Compound; Space group; Method; Result
CoFeF5; Immm; r2SCAN+U; energy separation to the next valence band of the same spin 0.41 eV
La6ZnAl3; P21/m; r²SCAN; "3p orbital population per Al atom (occupied states) 1.9; EF-referenced center of mass of the occupied Al 3p partial DOS -1.47 eV"
MgInGa; Amm2, orthorhombic; r²SCAN; "energy width ΔE of the hyperbolic window 0.00 eV; average interband contribution to Im(ε) in the 800–2500 nm range 73"
KGdFeO3; Cmcm, orthorhombic; r2SCAN+U; calculated Eg (direct) 1.87 eV
Ni2PtSn; P4/mmm, tetragonal; r²SCAN; "mean Bader basin volume V_Bader of Ni 11.4 Å3; mean Bader basin volume V_Bader of Pt 18.3 Å3; mean Bader basin volume V_Bader of Sn 14.4 Å3"
La2CoZnSb; P4/mmm, tetragonal; r2SCAN+rVV10; "unscreened free-electron (Drude) plasma energy 2.75 eV; minimum unscreened plasma energy over polarizations 2.64 eV; lowest volume plasmon energy Ep 12.86 eV; solar absorptance at zero transmittance 50 %; luminous transmittance T_lum for a 10 nm thin film 28 %; energy width ΔE of the hyperbolic window 0.00 eV"
CaSnN2; Pna2_1, orthorhombic; r²SCAN; "effective mass of holes in the c direction 0.72 m_0; mh* (∥ b) 5.0 m_0; mh* along a 9.2 m_0"
Rb2CdNiCl6; R-3m, rhombohedral; r2SCAN+U+rVV10; "shortest Ni–Cl bond length 2.40 Å; shortest Cd–Cl bond length 2.57 Å; shortest Rb–Cl bond length 3.53 Å"